Pt₉Ti₂Ge in P4/mmm, Ni-on-Pt substitution (Ni_{Pt}) (site 1 of 4), 1 in every 18 substituted | PBEsol | density of states within about 0.4 eV of the Fermi energy: 0.581 states/eV per atom
In3Ga5Se6S2 in P3m1, neutral In vacancy (site 1 of 3), 48-atom cell, from the pure elements | optB88-vdW (remark: doubtful: it includes the strain energy of another functional's geometry) | energy of formation: 1.84 eV
HfGe in Cmcm, (110) surface, thickness t = 10.4 Å | r2SCAN | γ_surf: 2.18 J/m²
In₃CuIr₂Mg₃ in P-62m, (10-10) surface, thickness t = 19.8 Å | PET-MAD-S 1.6 (machine-learned potential) | γ_surf: 1.39 J/m²
Cu₈SiGe in P4/m | optB86b-vdW | cell volume per atom: 12.1 A^3/atom
W₄VNb₅ in P4/mmm, (101) surface, thickness t = 6.3 Å | HSE06 (remark: doubtful: it includes the strain energy of another functional's geometry) | γ_surf: 3.40 J/m²
Ni₃Pt₃Ir in R-3, (10-11) surface, thickness t = 11.0 Å | r2SCAN | avg. NN distance rNN: 2.509 Å | film thickness (nucleus to nucleus): 10.16 Å | shortest interatomic distance d_min: 2.458 Å
GaNi₄Fe₂Mn in Amm2 | PBEsol | cell volume per atom: 11.2 A^3/atom
Rh₄Mo in I4/m, (110) surface, thickness t = 4.3 Å | HSE06 (remark: doubtful: it includes the strain energy of another functional's geometry) | γ_surf: 2.75 J/m²
CoRb₂F₄ in I4/mmm, (001) surface, thickness t = 20.5 Å | BLYP | theoretical bandgap: 0.00 eV
ZnHf₄N₂ in P2₁/m, neutral antisite Hf on the Zn sublattice (Hf_{Zn}), 28-atom cell, chemical potentials of the pure elements | MACE-MPA-0 (machine-learned potential) | energy of formation: 2.42 eV
CuNiTe in F-43m | PBEsol+DMFT | largest screened d-shell local moment in the paramagnetic phase: 0.056 μ_B | max. instantaneous d moment: 0.922 μ_B | mass enhancement factor: 1.190
GaMn₆Ge in P-6m2 | PBEsol | density of states within about 0.4 eV of the Fermi energy: 1.304 states/eV per atom | spin polarisation of the electronic states near the Fermi level: 45.03 % | maximum site-projected spin moment: 1.298 μ_B
Sc₈C₃NS₃ in R-3m, Hf-on-Sc substitution (Hf_{Sc}) (6-fold site), 1 in every 16 substituted | PBEsol | ΔE_sub: -0.16 eV
Al₁₂NbZr₃ in P4mm, Sn-on-Al substitution (Sn_{Al}) (site 2 of 8), 1 in every 24 substituted | rev-vdW-DF2 | density of states within about 0.4 eV of the Fermi energy: 0.326 states/eV per atom
NiCo₃Si₈ in P4/mmm, Al-on-Co substitution (Al_{Co}) (site 1 of 2), 1 in every 12 substituted | HISS | density of states within about 0.4 eV of the Fermi energy: 0.142 states/eV per atom
Cu₂CaBaSi₂ in P-3m1, (11-20) surface, thickness t = 6.1 Å | PBEsol | density of states within about 0.2 eV of the Fermi energy: 0.844 states/eV per atom
Rb2ZnAsH in P21/m, Al substituting for Zn, 1 in 6 | r2SCAN+D3(BJ)-ATM | total spin magnetic moment of the cell: 1 μ_B | maximum site-projected spin moment: 0.049 μ_B
Ag₂ClBr in Fmm2, (010) surface, thickness t = 11.8 Å | PBEsol | CBM depth below vacuum: 4.41 eV
AlIn₄P₃Sb₂ in I-4m2 | r2SCAN+D3(BJ)-ATM | orientationally averaged effective hole mass (harmonic average): 0.150 m_e
SrCu2In5 in C2/m, (001) surface, 4.0 Å film | PBEsol | γ_surf: 0.84 J/m²
TiNiP in Pnma, (001) surface, 3.4 Å film | WC (remark: doubtful: it includes the strain energy of another functional's geometry) | γ_surf: 2.58 J/m²
In₂Sb₂SeTe₅ in Cm, neutral vacancy on the Te sublattice (V_{Te}) (site 3 of 5), 30-atom cell, chemical potentials of the pure elements | LDA (remark: doubtful: it includes the strain energy of another functional's geometry) | energy of formation: 1.51 eV
Cu₃Pt in I4/mmm, (100) surface, thickness t = 7.4 Å | PET-OMat-S (machine-learned potential) | γ_surf: 1.71 J/m²